two-atom system of uncharged H and N in free space, energetically most favorable electronic state identified
functional: scalar-relativistic r²SCAN
E_HOMO at R = 0.6 Å: -8.92 eV
E_HOMO at R = 0.7 Å: -8.79 eV
E_HOMO at R = 0.8 Å: -8.67 eV
E_HOMO at R = 0.9 Å: -8.59 eV

gaseous BI2, name: boron diiodide
functional: binary-encounter-Bethe (BEB) theory on Hartree-Fock orbitals with an ωB97M-V threshold
remark: not checked against measurements
total electron impact ionisation cross-section at 50 eV: 12.2 Å²
total electron impact ionisation cross-section at 70 eV: 12.0 Å²
total electron impact ionisation cross-section at 100 eV: 11.0 Å²
total electron impact ionisation cross-section at 200 eV: 7.94 Å²
total electron impact ionisation cross-section at 500 eV: 4.34 Å²
total electron impact ionisation cross-section at 1000 eV: 2.56 Å²

the reaction CCHCC* → CHC* + C2* on Ir(211)
functional: harmonic transition-state theory on rev-vdW-DF2
remark: this method missed its lab check on barriers
base-10 logarithm of the forward reaction rate constant in s⁻¹ at 200 °C: 2.8
base-10 logarithm of the forward reaction rate constant in s⁻¹ at 300 °C: 4.7
base-10 logarithm of the forward reaction rate constant in s⁻¹ at 400 °C: 6.1
common logarithm of the rate constant of the back reaction in s⁻¹ per site, at 300 °C and unit coverages: -3.9

zinc-blende GaAs [F-43m], Nb on Ga's site, neutral, 2 unpaired electrons, 1e20 defects/cm³
functional: r²SCAN + T-matrix and Boltzmann transport
remark: this method missed its lab check; leaves out scattering by the defect's spin or reorientation
κph at T = 200 K: 45.4 W/m·K
κph at T = 400 K: 24.0 W/m·K
κph at T = 600 K: 16.0 W/m·K

amorphous In-Ga oxide (In:Ga = 1:5), Ga atom (bonded to 4 O; 3.43 Å from the defect) at an O vacancy holding two H (charge 0; as two H on metals; the missing O was bonded to 3 Ga; nearest metals Ga at 2.0 Å, Ga at 2.0 Å, Ga at 2.5 Å, Ga at 3.2 Å and Ga at 3.6 Å)
functional: HSE06 on r²SCAN geometries
remark: such values missed their lab check; a learned potential made the glass; the sign means little, as η is near 1
⁷¹Ga quadrupole coupling constant (C_Q): -7.1 MHz

amorphous InGaZnO4 with a low mass density of 4.75 g cm⁻³, O atom (bonded to 2 In and 1 Ga at 1.83 to 2.13 Å), pristine structure from quench run 1
functional: r2SCAN meta-GGA
remark: such values missed their lab check; a learned potential made the glass
¹⁷O quadrupolar coupling constant C_Q: 5.93 MHz
asymmetry ηQ of the quadrupole coupling tensor: 0.07

Si2N2O [Cmc21], F at the O position neighboring the Si vacancy, charge -1, spin 1, about C1 symmetry, nucleus: Si with 1 O at 1.63 Å and 3 N at 1.69 to 1.74 Å, 1.69 Å from the atom with the most spin
functional: HSE06 hybrid DFT
integrated spin magnetization in the atom's Voronoi volume: 0.008 electrons
site-projected net spin of s character (PAW sphere): -0.003 electrons
p contribution to the site's PAW-sphere spin magnetisation: -0.004 electrons
Nd↑ − Nd↓ in the atom's PAW sphere: 0.010 electrons

alpha-Al2O3, Fe interstitial defect, q = +2, w/o free-carrier scattering, directional avg.
functional: r²SCAN + T-matrix and Boltzmann transport
remark: this method missed its lab check on dopants that give free carriers; the defect's scattering is probably a little low
defect concentration for a 10% reduction in lattice thermal conductivity at 300 K: 3.7e+19 cm⁻³
defect concentration for a 50% reduction in lattice thermal conductivity at 300 K: 6e+20 cm⁻³